hexagonal InS [P63/mmc] by PBE+D3(BJ) => bulk modulus K 30 GPa
Pd by PBE => bulk modulus K 167 GPa; vs measured: bulk modulus 193.06 GPa (cubic, 298 K)
β′-MgAg by PBEsol => bulk modulus K 73 GPa; vs measured: bulk modulus 64.8 GPa (beta', single crystal, 350 K, from single-crystal elastic constants)
cubic BePr3PS4 [P-43m] by PET-OMat-S (machine-learned potential) => bulk modulus K 68 GPa
trigonal MnCoPd [P3m1] by MACE-MPA-0 (machine-learned potential) => bulk modulus K 126 GPa
BiSc2InN4 [P4/mmm], on the lattice of YSc2InN4 by SevenNet-0 (machine-learned potential) => bulk modulus K 204 GPa
cubic Hf5SiN8 [F-43m] by PBE => bulk modulus K 224 GPa
HgZn5S4Se2 [Cm] by SevenNet-0+D3(BJ) (machine-learned potential) => bulk modulus K 67 GPa